| compound | symmetry | theory | result |
|---|---|---|---|
| orthorhombic Gd<sub>2</sub>TiO<sub>5</sub> | - | r²SCAN | rms displacement of O along the a axis at 298 K 0.082 angstrom; r.m.s. amplitude of vibration of oxygen parallel to the b axis at 298 K 0.075 angstrom; rms displacement of O along c at 298 K 0.084 angstrom |
| Zr2O(AsO4)2 | C2/m | r²SCAN | rms displacement of O along the a axis at 298 K 0.104 angstrom; r.m.s. amplitude of vibration of oxygen parallel to the b axis at 298 K 0.109 angstrom; rms displacement of O along c at 298 K 0.110 angstrom |
| K<sub>3</sub>Ta<sub>3</sub>O<sub>6</sub>(BO<sub>3</sub>)<sub>2</sub> | P-62m | r²SCAN | rms displacement of O along c at 298 K 0.126 angstrom; rms thermal displacement of O atoms normal to the c axis at 298 K 0.095 angstrom |
| triclinic potassium gadolinium double molybdate | - | r²SCAN | rms displacement of K along the a axis at 298 K 0.143 angstrom; r.m.s. amplitude of vibration of potassium parallel to the b axis at 298 K 0.117 angstrom; rms displacement of K along c at 298 K 0.117 angstrom; rms displacement of Gd along the a axis at 298 K 0.081 angstrom; r.m.s. amplitude of vibration of gadolinium parallel to the b axis at 298 K 0.080 angstrom; rms displacement of Gd along c at 298 K 0.090 angstrom |
| Ba<sub>2</sub>CrNbO<sub>6</sub> | P6<sub>3</sub>/mmc | r2SCAN+U | rms displacement of Ba along c at 298 K 0.079 angstrom; rms thermal displacement of Ba atoms normal to the c axis at 298 K 0.074 angstrom; rms displacement of Cr along c at 298 K 0.055 angstrom; rms thermal displacement of Cr atoms normal to the c axis at 298 K 0.057 angstrom; rms displacement of Nb along c at 298 K 0.052 angstrom; rms thermal displacement of Nb atoms normal to the c axis at 298 K 0.054 angstrom |
| Nb<sub>2</sub>NiSe<sub>2</sub>S<sub>4</sub> | C2/m | r2SCAN+rVV10 | rms displacement of Ni along the a axis at 298 K 0.104 angstrom; r.m.s. amplitude of vibration of nickel parallel to the b axis at 298 K 0.104 angstrom; rms displacement of Ni along c at 298 K 0.088 angstrom; rms displacement of Nb along the a axis at 298 K 0.100 angstrom; r.m.s. amplitude of vibration of niobium parallel to the b axis at 298 K 0.073 angstrom; rms displacement of Nb along c at 298 K 0.082 angstrom |
| MnP2O6 | C2/c | r2SCAN+U | rms displacement of O along the a axis at 298 K 0.095 angstrom; r.m.s. amplitude of vibration of oxygen parallel to the b axis at 298 K 0.116 angstrom; rms displacement of O along c at 298 K 0.098 angstrom |
| Ba2Cd2O2TeSe | P3m1 | r2SCAN+rVV10 | rms displacement of Ba along c at 298 K 0.119 angstrom; rms thermal displacement of Ba atoms normal to the c axis at 298 K 0.100 angstrom; rms displacement of Cd along c at 298 K 0.115 angstrom; rms thermal displacement of Cd atoms normal to the c axis at 298 K 0.127 angstrom; rms displacement of O along c at 298 K 0.114 angstrom; rms thermal displacement of O atoms normal to the c axis at 298 K 0.115 angstrom |
| CsYHgSe3 | Cmcm | r2SCAN+rVV10 | rms displacement of Cs along the a axis at 298 K 0.145 angstrom; r.m.s. amplitude of vibration of cesium parallel to the b axis at 298 K 0.134 angstrom; rms displacement of Cs along c at 298 K 0.178 angstrom; rms displacement of Y along the a axis at 298 K 0.096 angstrom; r.m.s. amplitude of vibration of yttrium parallel to the b axis at 298 K 0.124 angstrom; rms displacement of Y along c at 298 K 0.100 angstrom |
| K3Pb2PaS6 | C2/m | r2SCAN+rVV10 | rms displacement of K along the a axis at 298 K 0.145 angstrom; r.m.s. amplitude of vibration of potassium parallel to the b axis at 298 K 0.136 angstrom; rms displacement of K along c at 298 K 0.133 angstrom; rms displacement of Pb along the a axis at 298 K 0.118 angstrom; r.m.s. amplitude of vibration of lead parallel to the b axis at 298 K 0.117 angstrom; rms displacement of Pb along c at 298 K 0.119 angstrom |
| Y2SeS2 | Immm | r2SCAN+rVV10 | rms displacement of S along the a axis at 298 K 0.091 angstrom; r.m.s. amplitude of vibration of sulfur parallel to the b axis at 298 K 0.078 angstrom; rms displacement of S along c at 298 K 0.105 angstrom |
| 2H-tin(IV) sulfide | - | r2SCAN+rVV10 | rms displacement of Sn along c at 298 K 0.132 angstrom; rms thermal displacement of Sn atoms normal to the c axis at 298 K 0.080 angstrom; rms displacement of S along c at 298 K 0.112 angstrom; rms thermal displacement of S atoms normal to the c axis at 298 K 0.094 angstrom |
| Cu<sub>2</sub>IrO<sub>5</sub> | C2/c | r²SCAN | rms displacement of Cu along the a axis at 298 K 0.073 angstrom; r.m.s. amplitude of vibration of copper parallel to the b axis at 298 K 0.073 angstrom; rms displacement of Cu along c at 298 K 0.073 angstrom; rms displacement of Ir along the a axis at 298 K 0.065 angstrom; r.m.s. amplitude of vibration of iridium parallel to the b axis at 298 K 0.057 angstrom; rms displacement of Ir along c at 298 K 0.056 angstrom |
| BaTeF | C2/m | r2SCAN+rVV10 | rms displacement of F along the a axis at 298 K 0.120 angstrom; r.m.s. amplitude of vibration of fluorine parallel to the b axis at 298 K 0.122 angstrom; rms displacement of F along c at 298 K 0.129 angstrom |
| BeP<sub>2</sub> (beryllium diphosphide) | P2<sub>1</sub>/c | r²SCAN | rms displacement of Be along the a axis at 298 K 0.083 angstrom; r.m.s. amplitude of vibration of beryllium parallel to the b axis at 298 K 0.084 angstrom; rms displacement of Be along c at 298 K 0.082 angstrom; rms displacement of P along the a axis at 298 K 0.071 angstrom; r.m.s. amplitude of vibration of phosphorus parallel to the b axis at 298 K 0.071 angstrom; rms displacement of P along c at 298 K 0.071 angstrom |
| Fr<sub>2</sub>Ti<sub>2</sub>O<sub>5</sub> | C2/m | r2SCAN+U | rms displacement of Fr along the a axis at 298 K 0.115 angstrom; r.m.s. amplitude of vibration of francium parallel to the b axis at 298 K 0.115 angstrom; rms displacement of Fr along c at 298 K 0.125 angstrom; rms displacement of Ti along the a axis at 298 K 0.066 angstrom; r.m.s. amplitude of vibration of titanium parallel to the b axis at 298 K 0.074 angstrom; rms displacement of Ti along c at 298 K 0.089 angstrom |